Computed values

formula  system  functional  remark  result
platinum in place of an titanium atom in amorphous Ti₄₂C₁₇N₄₁  mean over sites  r2SCAN meta-GGA  not checked against measurements; a learned potential made the glass; some hops don't start from their lowest state; sites were chosen for an easy hop of the host's atom  vacancy-mediated migration barrier into an adjacent Ti vacancy 0.88 eV
phosphorus in place of an titanium atom in amorphous Ti₄₂C₁₇N₄₁  mean over sites  r2SCAN meta-GGA  not checked against measurements; a learned potential made the glass; sites were chosen for an easy hop of the host's atom  vacancy-mediated migration barrier into an adjacent Ti vacancy 1.63 eV
rhodium in place of an titanium atom in amorphous Ti₃₅Al₁₅N₅₀  mean over sites  r2SCAN meta-GGA  not checked against measurements; a learned potential made the glass; other atoms move most in some hops; some hops don't start from their lowest state; sites were chosen for an easy hop of the host's atom  vacancy-mediated migration barrier into an adjacent Ti vacancy 0.34 eV
beryllium in place of an titanium atom in amorphous Ti₄₂C₁₇N₄₁  mean over sites  r2SCAN meta-GGA  not checked against measurements; a learned potential made the glass; sites were chosen for an easy hop of the host's atom  vacancy-mediated migration barrier into an adjacent Ti vacancy 0.80 eV
Mg on Ti's site in amorphous Ti42Si8N50  mean over sites  r2SCAN meta-GGA  not checked against measurements; a learned potential made the glass; some hops don't start from their lowest state; sites were chosen for an easy hop of the host's atom  vacancy-mediated migration barrier into an adjacent Ti vacancy 0.55 eV
magnesium in place of an titanium atom in amorphous Ti₄₂C₁₇N₄₁  mean over sites  RPBE on r2SCAN geometries  not checked against measurements; a learned potential made the glass; sites were chosen for an easy hop of the host's atom  vacancy-mediated migration barrier into an adjacent Ti vacancy 0.43 eV
sodium in place of an titanium atom in amorphous TiSi  mean over sites  r2SCAN meta-GGA  not checked against measurements; a learned potential made the glass; only 2 sites gave a value; sites were chosen for an easy hop of the host's atom  vacancy-mediated migration barrier into an adjacent Ti vacancy 0.35 eV
silver in place of an titanium atom in amorphous TiSi  mean over sites  PBEsol on r2SCAN geometries  not checked against measurements; a learned potential made the glass; only 2 sites gave a value; sites were chosen for an easy hop of the host's atom  vacancy-mediated migration barrier into an adjacent Ti vacancy 0.31 eV
tungsten in place of an titanium atom in amorphous Ti₄₇N₃₃O₂₀  mean over sites  PBEsol on r2SCAN geometries  not checked against measurements; a learned potential made the glass; the electronic state varies in some hops; sites were chosen for an easy hop of the host's atom  vacancy-mediated migration barrier into an adjacent Ti vacancy 1.61 eV; Q − Q_self for the vacancy hop, with Ti as the self-diffusing atom (barrier difference less binding) 0.83 eV
palladium in place of an titanium atom in amorphous Ti₄₂C₁₇N₄₁  mean over sites  r2SCAN meta-GGA  not checked against measurements; a learned potential made the glass; some hops end in hardly any well; sites were chosen for an easy hop of the host's atom  vacancy-mediated migration barrier into an adjacent Ti vacancy 0.50 eV
tin in place of an titanium atom in amorphous Ti₄₂C₁₇N₄₁  mean over sites  r2SCAN meta-GGA  not checked against measurements; a learned potential made the glass; some hops end in hardly any well; sites were chosen for an easy hop of the host's atom  vacancy-mediated migration barrier into an adjacent Ti vacancy 0.78 eV
iridium in place of an titanium atom in amorphous TiSi  mean over sites  PBEsol on r2SCAN geometries  not checked against measurements; a learned potential made the glass; sites were chosen for an easy hop of the host's atom  vacancy-mediated migration barrier into an adjacent Ti vacancy 0.79 eV
Sn on Ti's site in amorphous TiSi  mean over sites  RPBE on r2SCAN geometries  not checked against measurements; a learned potential made the glass; other atoms move most in some hops; some hops end in hardly any well; sites were chosen for an easy hop of the host's atom  vacancy-mediated migration barrier into an adjacent Ti vacancy 0.30 eV
K on Ti's site in amorphous Ti42C17N41  mean over sites  RPBE on r2SCAN geometries  not checked against measurements; a learned potential made the glass; only 1 site gave a value; sites were chosen for an easy hop of the host's atom  vacancy-mediated migration barrier into an adjacent Ti vacancy 1.60 eV
aluminum in place of an titanium atom in amorphous TiSi  mean over sites  RPBE on r2SCAN geometries  not checked against measurements; a learned potential made the glass; some hops end in hardly any well; sites were chosen for an easy hop of the host's atom  vacancy-mediated migration barrier into an adjacent Ti vacancy 0.20 eV
iridium in place of an titanium atom in amorphous Ti₃₅Al₁₅N₅₀  mean over sites  r2SCAN meta-GGA  not checked against measurements; a learned potential made the glass; some hops don't start from their lowest state; sites were chosen for an easy hop of the host's atom  vacancy-mediated migration barrier into an adjacent Ti vacancy 0.66 eV